Calculated properties

With r²SCAN, we obtain for V4Ni2C (space group Fd-3m) a theoretical energy band gap of 0.00 eV.